First-principles data

According to r2SCAN on r2SCAN+rVV10 geometries, an m-Hf0.5Zr0.5O2 (-111) slab in vacuum (P21/c, 5 cation layers) (Hf and Zr on alternating planes, each surface covered with 5 H2O per 44 Å² cell) (remark: not checked against measurements) has a relative energy ΔE taking the bulk m-phase (P21/c) and isolated H2O at 0 K as zero of -185.2 meV per cation. At the r2SCAN on r2SCAN+rVV10 geometries level, an m-ZrO2 (010) slab in vacuum (P21/c, 6 cation layers) (27 Å² surface cell, 3 H2O added to each of the top and bottom faces) (remark: not checked against measurements) shows a relative energy ΔE taking the bulk m-phase (P21/c) and isolated H2O at 0 K as zero of -154.6 meV per cation. According to one-shot HSE06 on r2SCAN+rVV10 orbitals and geometries, a T-phase (P42/nmc) HfO2 (101) film with 5 layers of metal ions and vacuum on both sides (indexed with a = 3.6 Å, b = 3.6 Å, c = 5.2 Å, coverage of 4 H2O per 45 Å² on each surface) (remark: not checked against measurements; it may have no barrier to the lower form; only metastable) has a relative energy ΔE taking the bulk m-phase (P21/c) and isolated H2O at 0 K as zero of 75.4 meV per cation.